crystal; case; functional; remark; Bader charge on Si in the ground state [e]; atoms-in-molecules (AIM) charge on Si with the core vacancy present and its charge counted [e]; adsorbate Bader electron gain in the core-hole state (overstates charge transfer)
fluorinated monoclinic HfO2(001), with 7.6 bridging F per nm²; "Si atom (in H6NSi2; bonded to 3 H and N; one of 2 alike) of reacted trisilylamine (split into H6NSi2 (on Hf) and SiH3 (on O)), coverage 0.95 per nm²"; r2SCAN on r2SCAN+rVV10 geometries; "one of several forms of this termination; the surface is metastable, as it has a lower form; other products may be lower"; 2.73; 2.10; 0.18